Calculated properties

Compound, Symmetry, System, Method, Volume [Å³ per atom]
In4Ti7, "R-3m, #166", "ε_[0001] = +0.5%, uniaxial", GGA-PBEsol, 18.6